Calculated properties

Ag1 La1 O12 P4 [P21/c]; r2SCAN; mean electron mass 0.65 m_e